Computed values

At the DFT-LDA level, Li3Bi2PS6 (space group P-3m1) (remark: doubtful) shows a direction-averaged hole mass mh (harmonic mean) of 2.136 m₀.
At the GGA-PBEsol level, SnSi3O8 (space group Cmmm) (+3.38% shear, axes [010] and [001]) shows a direction-averaged hole mass mh (harmonic mean) of 1.333 m₀, an elastic strain energy of 3.893 meV/atom and a shear stress of 4.150 GPa.